glassy Ga2O3, reaction Ga-O + H2 → Ga-H + H-O of one molecule with one Ga-O bond, representative scissile bond of 1.92 Å, attacked Ga center 5-fold coordinated by O, departing O 3-fold by Ga, angled 113° and 115° from that bond by PBE0-D3(BJ) on r²SCAN+rVV10 geometries (remark: not checked against measurements; a learned potential made the glass; the search is unsure in glasses with a metal) → initial-state energy (molecule next to the bond) referenced to the free gas and the bare glass 0.60 eV
2H-tungsten diselenide (#194), substitutional nitrogen on the selenium site (N_Se), 2H polytype, at the measured lattice, charge -1, C3v symmetry, local vibrational mode: the 3rd highest of 3, mostly of atoms other than the defect's N, in a phonon gap by RPBE (remark: its lab check passed, but had no case like this) → harmonic wavenumber ν̃ 164 cm^-1
bare monoclinic-phase HfO2 (001) substrate, surface O atom (bonded to 2 Hf; 0.1 Å below the adsorbate-free surface's top heavy atom) beside intact adsorbed SiMe3(NHSiMe3), adsorbed at a surface density of 0.95 × 10¹⁴ per cm² by HSE06 ΔSCF on r²SCAN+rVV10 geometries (remark: its lab check passed, but had no case like this; the surface is metastable, as it has a lower form; at best metastable, as a reacted form is lower; a bond of the surface opens) → O 1s BE (vs. E_vac of the adsorbate-free surface, one-point calibration to experiment) 534.86 eV, EB(O 1s) − EB(substrate O 1s) -1.18 eV
β-Si3N4 (P63/m), Al on Si's site next to Mg on Si's site, charge 0, spin 1/2, about C1 symmetry, nucleus: N with 3 Si at 1.72 to 1.73 Å, 2.74 Å from the atom with the most spin by r²SCAN on HSE06 geometries (remark: in a test radical the isotropic part was over 25% off the all-electron value) → ¹⁴N Fermi contact hyperfine constant 1.74 MHz, ¹⁴N anisotropic hyperfine constant b (A∥ = a + 2b) 2.14 MHz
w-ZnO with 4.17% Zr and 4.17% compensating vacancies on the cation sublattice, σ = 0, Zn44Zr2O48 SQS (one configuration), lowest path found for P reversal of 48 f.u., no constraint on the path by HSE06 on r²SCAN+rVV10 geometries (remark: not checked against measurements) → polarization reversal barrier 53.2 meV per formula unit
amorphous multicomponent oxide with In, Ga and Zn cations in a mole ratio of 1:4:1, O atom (bonded to 1 In and 2 Ga; 2.78 Å from the defect) at an O vacancy (charge 0; the missing O was bonded to 1 In and 2 Ga; nearest metals Ga at 1.3 Å, In at 1.9 Å, Ga at 2.0 Å, Zn at 3.3 Å and Ga at 3.4 Å) by r²SCAN (remark: not checked against measurements; a learned potential made the glass; with the core hole its sign may differ) → initial-state O 1s core-level binding energy shift relative to the O average in the defect-free film 0.19 eV, O 1s BE shift (initial state only, same atom, defective minus pristine) 0.37 eV
clean Cu(111), C atom (bonded to O and Co, and to Cu of the surface; one of 4 alike) of intact adsorbed Co2(CO)8, adsorbed at a surface density of 1.14 × 10¹⁴ per cm² by PBEsol ΔSCF on r²SCAN+rVV10 geometries (remark: not checked against measurements; at best metastable, as a reacted form is lower) → core-level C 1s binding-energy shift (relative to C bonded to O and Co in gaseous Co2(CO)8, a mean over 6 such atoms, after adding the adsorbate-free surface's work function) -2.88 eV
Ta(CH3)2Cl* + NH* formation from Ta(CH3)2(NH)Cl* on the (10-11) plane of ε-TaN with a terminating N layer by rev-vdW-DF2 → dTS(Ta-N), breaking bond 2.60 angstrom, magnitude of the imaginary vibrational wavenumber at the saddle point, slab kept rigid 203 cm^-1, Bader charge on the adsorbate in the transition state (net) -0.69 e, ΔE_ZPE‡ for the forward reaction -0.03 eV
fully passivated Si(100)-2×1 with one NH2 on each dimer atom along one side of the row and one H on each along the other, band of the bend of SiH bonded to three Si (4 modes per cell) at the reacting site before the step N-H* + MoO2Cl2 → N-MoO2Cl* + HCl, computational cell 1.2 nm² in area by GGA-PBEsol (remark: not checked against measurements) → IR intensity per cell with the field normal to the surface 0.4 km/mol
pyridine adsorbed on bare diamond(100), with symmetric dimers (2×1), coverage 0.99 per nm², intact by RPBE-D3//r²SCAN+rVV10 (remark: the same calculation in r2SCAN+rVV10 missed its lab check) → ΔE_ads (negative means binding) -5.30 eV
the transition state of the gas-phase ligand exchange RhCl(PF3)2 + SiH(CH3)3 → RhH(PF3)2 + SiCl(CH3)3, singlet path, step 2 of 2 by ωB97X-D3(BJ) → scissile Rh–Cl bond distance 2.35 angstrom, Mayer bond index of the Rh-Cl bond that the reaction cleaves 0.57, scissile Si–H bond distance 3.03 angstrom, Mayer bond index of the Si-H bond that the reaction cleaves 0.02, rhodium–hydrogen distance for the bond that the reaction forms 1.61 angstrom, Mayer bond order of the new Rh–H bond made by the reaction 0.79
α-In2Se3-type In2SSe2 monolayer ordered Se-In-S-In-Se upward, uniform polarization reversal, lattice kept fixed, initial structure has the fourfold metal at the bottom and the sixfold at the top, s = all-atom arc length along the path by r²SCAN+rVV10 (remark: not checked against measurements) → energy relative to the start at s = 0.3 Å 4.9 meV per 5-atom cell, energy relative to the start at s = 0.6 Å 16.9 meV per 5-atom cell, energy relative to the start at s = 0.9 Å 32.2 meV per 5-atom cell, energy relative to the start at s = 1.21 Å 44.8 meV per 5-atom cell, energy relative to the start at s = 1.52 Å 52.8 meV per 5-atom cell, energy relative to the start at s = 1.86 Å 54.0 meV per 5-atom cell